{"formula": "MgAu₂Bi", "sg": "P4/mmm, No. 123", "case": "(110) facet, 12.1 Å slab", "xc": "DFT-LDA", "electron work function [eV]": 4.50}
{"formula": "Sc₂Pd₂Sn", "sg": "P4/mbm, No. 127", "case": "(100) facet, 3.7 Å slab", "xc": "rev-vdW-DF2", "electron work function [eV]": 4.28}
{"formula": "TiCoNiZn", "sg": "F4̄3m, No. 216", "case": "(110) facet, 8.1 Å slab", "xc": "HISS", "electron work function [eV]": 4.43}
{"formula": "Ca2BiAs", "sg": "P4/mmm", "case": "(110) surface, 10.0 Å film", "xc": "GGA-PBEsol", "electron work function [eV]": 3.68}